Computed values

compound & symmetry & case & theory & remark & result \\
\hline
V-Mo compound V7Mo2 & C2/m & (100) surface plane, slab thickness = 13.5 Å & r2SCAN+D3(BJ)-ATM & - & density of states within about 0.2 eV of the Fermi level 1.207 states/eV per atom \\
VCoNi2Si5 & Imm2 & (010) surface, 7.6 Å film & TM & - & density of states within about 0.2 eV of the Fermi level 0.418 states/eV per atom \\
Ru-Co-Ni compound RuCoNi2 & P-6m2 & (11-20) surface plane, slab thickness = 7.6 Å & DFT-PBEsol & - & density of states within about 0.2 eV of the Fermi level 1.589 states/eV per atom; spin polarisation near the Fermi level -36.85 %; largest spin moment on one atom 1.942 μB \\
FeIrB & Fdd2 & (100) surface, 8.4 Å film & r2SCAN+rVV10 & - & density of states within about 0.2 eV of the Fermi level 0.522 states/eV per atom; spin polarisation near the Fermi level -31.04 %; largest spin moment on one atom 3.133 μB \\
scandium tin oxide (Sc6Sn2O) & P-3m1 & (0001) surface plane, slab thickness = 10.2 Å & r2SCAN+D3(BJ)-ATM & - & density of states within about 0.2 eV of the Fermi level 1.202 states/eV per atom \\
Sc-Ir-Pt compound Sc2IrPt & P4/mmm & (110) surface plane, slab thickness = 9.1 Å & DFT-r2SCAN & doubtful & density of states within about 0.2 eV of the Fermi level 0.601 states/eV per atom \\
SrMg2AuGa & I4mm & (100) surface, 4.4 Å film & HSEsol & - & density of states within about 0.2 eV of the Fermi level 0.549 states/eV per atom \\
Ti-Mn-Co compound Ti5Mn4Co & P4/mmm & (110) surface plane, slab thickness = 8.3 Å & DFT-PBEsol & - & density of states within about 0.2 eV of the Fermi level 1.077 states/eV per atom; largest spin moment on one atom 1.900 μB \\
Hf-Nb-Pd compound HfNbPd & P4/nmm & - & DFT (LDA) & - & density of states within about 0.2 eV of the Fermi level 0.726 states/eV per atom \\
NiIn3 & P42/mnm & (100) surface, 13.5 Å film & HSEsol & - & density of states within about 0.2 eV of the Fermi level 0.408 states/eV per atom \\
barium magnesium silicide (BaMg2Si2) & I4/mmm & (100) surface plane, slab thickness = 13.8 Å & vdW-DF-cx & - & density of states within about 0.2 eV of the Fermi level 0.300 states/eV per atom \\
Ti-Nb compound TiNb & P4/mmm & - & SOGGA & - & density of states within about 0.2 eV of the Fermi level 1.555 states/eV per atom; mean Fermi velocity 4.126 10⁵ m/s \\